Computed values

compound & space group & system & functional & remark & result \\
\hline
HgCd$_2$MgS$_4$ & I$\bar{4}$2m & +1% biaxial strain in the (001) plane & DFT-r2SCAN & - & energy relative to the unstrained cell 0.710 meV/atom; mean in-plane stress, positive in tension 0.454 GPa \\
Zn$_2$MgO$_3$ & I$\bar{4}$m2 & +2% biaxial strain in the (001) plane & rigid-ion Morse (force field) & - & energy relative to the unstrained cell 1.846 meV/atom; mean in-plane stress, positive in tension 1.173 GPa \\
InAlSb2 & P3m1 & -0.75% biaxial strain in the (0001) plane & r²SCAN+rVV10 & - & energy relative to the unstrained cell 1.298 meV/atom; mean in-plane stress, positive in tension -0.862 GPa \\
Sn$_3$Ge$_4$C & P3m1 & -1% uniaxial strain along [0001] & PET-OMAD-S (machine-learned potential) & - & energy relative to the unstrained cell 0.815 meV/atom; uniaxial stress, positive in tension -1.148 GPa \\
stannite-type SnZnCu$_2$Se$_4$ & - & +1% biaxial strain in the (110) plane & r²SCAN+D3(BJ) & - & energy relative to the unstrained cell 1.646 meV/atom; mean in-plane stress, positive in tension 1.166 GPa \\
Zn$_2$SSe & P$\bar{4}$m2 & +2.4% biaxial strain in the (001) plane, other dimensions held & DFT (LDA) & - & energy relative to the unstrained cell 11.66 meV/atom; mean in-plane stress, positive in tension 3.753 GPa \\
LaAg2GeSi & I4mm & +1.2% biaxial strain in the (001) plane & SevenNet-0 (machine-learned potential) & - & energy relative to the unstrained cell 1.643 meV/atom; mean in-plane stress, positive in tension 1.034 GPa \\
α-SnS & Pnma & -2.25% biaxial strain in the (001) plane & PET-OMat-S (machine-learned potential) & - & energy relative to the unstrained cell 2.114 meV/atom; mean in-plane stress, positive in tension -0.608 GPa \\
SiGe$_3$ & R3m & +3% biaxial strain in the (0001) plane, other dimensions held & DFT-PBEsol & - & energy relative to the unstrained cell 21.87 meV/atom; mean in-plane stress, positive in tension 4.914 GPa \\
stishovite (SiO$_2$) & P4$_2$/mnm & -3% uniaxial strain along [100] & SCAN & - & energy relative to the unstrained cell 8.157 meV/atom; uniaxial stress, positive in tension -10.98 GPa \\
Zn$_3$MgO$_4$ & I$\bar{4}$2m & +1% uniaxial strain along [100] & DFT-PBEsol & - & energy relative to the unstrained cell 0.159 meV/atom; uniaxial stress, positive in tension 0.569 GPa \\
Zn$_4$HgTe$_5$ & R3m & +1.5% uniaxial strain along [1-100] & MACE-MPA-0 (machine-learned potential) & - & energy relative to the unstrained cell 1.080 meV/atom; uniaxial stress, positive in tension 0.745 GPa \\
rhombohedral BiBaO$_3$ & - & +1.12% shear strain between [1-100] and [0001] & DFT-r2SCAN & doubtful: the cells may differ in a second way, such as a distortion that only some of them made, so their differences needn't come from the stated change & energy relative to the unstrained cell -0.296 meV/atom; shear stress 0.259 GPa \\
corundum-type V$_2$O$_3$ & - & +1.6% uniaxial strain along [0001] & DFT-PBEsol & doubtful & energy relative to the unstrained cell 2.078 meV/atom; uniaxial stress, positive in tension 4.495 GPa \\
Cd$_5$Mg$_2$STe$_6$ & R3m & +1.2% biaxial strain in the (0001) plane & PET-MAD-S 1.6 (machine-learned potential) & - & energy relative to the unstrained cell 2.103 meV/atom; mean in-plane stress, positive in tension 0.808 GPa \\
AlSc$_2$N$_3$ & P$\bar{3}$m1 & +2.4% biaxial strain in the (0001) plane & PET-OMat-S (machine-learned potential) & - & energy relative to the unstrained cell 17.59 meV/atom; mean in-plane stress, positive in tension 10.82 GPa \\
VCsOBrCl$_3$ & P1 & +2% biaxial strain in the (100) plane, other dimensions held & OFR2 & - & energy relative to the unstrained cell 1.463 meV/atom; mean in-plane stress, positive in tension 0.520 GPa \\
hexagonal ZnSe & - & +3.6% shear strain between [11-20] and [1-100] & DFT-r2SCAN & - & energy relative to the unstrained cell 2.780 meV/atom; shear stress 1.058 GPa \\
Y3Rh2Ag & P4/mmm & +1.5% biaxial strain in the (001) plane & PET-OMAD-S (machine-learned potential) & - & energy relative to the unstrained cell 3.741 meV/atom; mean in-plane stress, positive in tension 1.948 GPa \\
anatase TiO2 & I41/amd & +1.5% uniaxial strain along [100] & PBEsol+U & - & energy relative to the unstrained cell 2.114 meV/atom; uniaxial stress, positive in tension 4.115 GPa \\
Mg2ZnCdTe4 & Pm & +2.4% biaxial strain in the (001) plane, other dimensions held & OFR2 & - & energy relative to the unstrained cell 9.503 meV/atom; mean in-plane stress, positive in tension 2.095 GPa \\
Mg2AgInSe4 & I-42m & -0.75% biaxial strain in the (100) plane & DFT-r2SCAN & - & energy relative to the unstrained cell 0.412 meV/atom; mean in-plane stress, positive in tension -0.327 GPa \\
ScInN2 & R3m & +1.5% uniaxial strain along [0001], other dimensions held & DFT-r2SCAN & - & energy relative to the unstrained cell 2.274 meV/atom; uniaxial stress, positive in tension 3.528 GPa \\
B3 AlAs & - & -2% biaxial strain in the (111) plane & DFT-PBEsol & - & energy relative to the unstrained cell 9.504 meV/atom; mean in-plane stress, positive in tension -3.358 GPa \\